formula  space group  functional  heat of formation [eV/atom]
Cu2HgIn2Se3S2  Cm  PET-OMAD-S (machine-learned potential)  -0.4
cubic Cs2NaAsCl6  Fm-3m  HSE06  -1.6
trigonal Ca2AsH  P-3m1  SCAN+rVV10  -0.8
cubic Ru-Pd compound RuPd3  Pm-3m  PET-OMat-S (machine-learned potential)  0.2